Calculated properties

PdBiTe [P213], (001) surface, 13.3 Å film by r²SCAN+SOC -> DOS near EF (about ±0.2 eV) 0.463 states/eV per atom